Computed values

Within transition-state theory on optB88-vdW//r2SCAN+rVV10 (no better than guessing on published processes), the initial uptake of HfI4 after the inhibitor butanethiol (100 Pa; a layer with a one-molecule gap in each cell wherever it stays) on bare Cu(111) versus amorphous HfO2 with 6.7 OH per nm² (precursor at 10 Pa) (remark: r2SCAN+rVV10 missed its lab check on sticking probabilities; first steps on ideal surfaces, not a film's selectivity; one patch of a glass that a learned potential made; the limits are for a further step that takes 1 s or no time; this approach missed its lab check on selectivity; uptake on Cu(111) is rough; uptake on HfO2 is rough) is found to have a log10 uptake-rate ratio, Cu(111) over HfO₂, at 150 °C (lower bound) of -19.6, a log10 uptake-rate ratio, Cu(111) over HfO₂, at 250 °C (lower bound) of -19.1, an upper bound for the uptake rate on Cu(111) relative to that on HfO₂, as log10, at 150 °C of -12.6 and an upper bound for the uptake rate on Cu(111) relative to that on HfO₂, as log10, at 250 °C of -11.3.